Simulation summary

[r2SCAN] ZnMgO₂ (space group P-4m2, tetragonal), -2% biaxial strain in the (001) plane: energy difference ΔE with respect to the unstrained lattice = 3.341 meV per atom, mean in-plane normal stress in the tension-positive convention = -2.309 GPa
[GFN1-xTB (tight binding)] Ti₄CN₃ (space group C2/m, monoclinic), +1.5% biaxial strain in the (001) plane: energy difference ΔE with respect to the unstrained lattice = 5.712 meV per atom, mean in-plane normal stress in the tension-positive convention = 5.762 GPa
[GFN1-xTB (tight binding)] Mo2S3Se (space group P21/m), -1.2% biaxial strain in the (001) plane (remark: doubtful: it relaxed to a cell whose proportions differ from the given one's by over 8%): energy difference ΔE with respect to the unstrained lattice = 3.013 meV per atom, mean in-plane normal stress in the tension-positive convention = -2.218 GPa
[LDA] ZnMgSe₂ (space group P6₃mc, hexagonal), +2.4% biaxial strain in the (0001) plane: energy difference ΔE with respect to the unstrained lattice = 8.239 meV per atom, mean in-plane normal stress in the tension-positive convention = 2.354 GPa
[MEAM (force field)] Fe₂Mn (space group C2/m, monoclinic), -2.4% biaxial strain in the (010) plane: energy difference ΔE with respect to the unstrained lattice = 6.050 meV per atom, mean in-plane normal stress in the tension-positive convention = -3.624 GPa
[PET-OMat-S (machine-learned potential)] NbHf₂TiC₄ (space group C2/m, monoclinic), +0.8% biaxial strain in the (100) plane: energy difference ΔE with respect to the unstrained lattice = 2.316 meV per atom, mean in-plane normal stress in the tension-positive convention = 3.913 GPa
[GFN1-xTB (tight binding)] SnSi₆Ge₇ (space group C2, monoclinic), -1% biaxial strain in the (100) plane: energy difference ΔE with respect to the unstrained lattice = 1.809 meV per atom, mean in-plane normal stress in the tension-positive convention = -1.233 GPa
[EDIP (force field)] 6H-SiC (space group P6₃mc, hexagonal), -1.2% biaxial strain in the (11-20) plane: energy difference ΔE with respect to the unstrained lattice = 4.637 meV per atom, mean in-plane normal stress in the tension-positive convention = -5.988 GPa